First-principles data

RbBa2TaO5 in Immm | DFT-PBEsol (remark: without LO-TO splitting) | highest Γ-point phonon frequency: 673 cm⁻¹
VMo3 in Fm-3m | DFT-PBEsol (remark: without LO-TO splitting) | highest Γ-point phonon frequency: 279 cm⁻¹
SrRuGe3 in I4mm | DFT-PBEsol (remark: without LO-TO splitting) | highest Γ-point phonon frequency: 261 cm⁻¹
MgYPd2 in P4/mmm | DFT-PBEsol (remark: without LO-TO splitting) | highest Γ-point phonon frequency: 280 cm⁻¹
Pb2GeBr6 in P-31m | rVV10 (remark: without LO-TO splitting) | highest Γ-point phonon frequency: 143 cm⁻¹
Sr3RuC4 in C2/m | PET-OMat-S (machine-learned potential) (remark: without LO-TO splitting) | highest Γ-point phonon frequency: 1657 cm⁻¹
Ta6NbCo6 in R-3m | MACE-MPA-0 (machine-learned potential) (remark: without LO-TO splitting) | highest Γ-point phonon frequency: 280 cm⁻¹
chalcopyrite ZnSiSb2 | PET-OMAD-S (machine-learned potential) (remark: without LO-TO splitting) | highest Γ-point phonon frequency: 336 cm⁻¹